With HSE06, we obtain for KRbCl4F2 (P4/mmm) an energy of mixing from RbCl2F and KCl2F in the P4/mmm structure of 4.201 meV/atom.
Calculations on KRb3Cl8F4 (I4/mmm) with HSE12 (remark: doubtful: it includes the strain energy of another functional's geometry) yield an energy of mixing from RbCl2F and KCl2F in the P4/mmm structure of 1.151 meV/atom.